First-principles data

VPd2/6H-SiC(0001) interface; r2SCAN; interfacial energy γ: 1.22 J/m2
GdSi on Ga2AsSb(001); r2SCAN; interfacial energy γ: -0.14 J/m2